r2SCAN predicts that YCm5N6 [C2/m] has a net moment of 34.98 μB per formula unit, a magnetisation of 2.16 T and a spin polarisation at Fermi level of 61 %.

r2SCAN gives NaCu2CmF8 [I422] a net moment of 5 μB per formula unit and a magnetisation of 0.38 T.

r2SCAN+U gives CeCo2CmO6 [P21] a net moment of 6 μB per formula unit and a magnetisation of 0.60 T.

r2SCAN+rVV10 predicts that KCmGeS4 [P21] has a net moment of 0.00 μB per formula unit.

r2SCAN gives Cm(SO4)(OH) [P21/c] a net moment of 0.00 μB per formula unit.

r2SCAN gives LaCm(PO4)2 [I-4m2] a net moment of 7 μB per formula unit and a magnetisation of 0.51 T.

r2SCAN predicts that CmHPo [P-6m2] has a net moment of 0.00 μB per formula unit.

r2SCAN predicts that CsCmMo2O8 [Pccm] has a net moment of 0.00 μB per formula unit.

r2SCAN gives LaCm3O4Cl4 [Amm2] a net moment of 0.00 μB per formula unit.

r2SCAN+U predicts that KMnCmWO6 [P21] has a net moment of 0.00 μB per formula unit.

r2SCAN predicts that MgCm2IrO6 [P21/c] has a net moment of 13 μB per formula unit, a magnetisation of 1.26 T and a spin polarisation at Fermi level of 100 %.

r2SCAN predicts that LiCm(CN2)2 [P21/m] has a net moment of 0.00 μB per formula unit.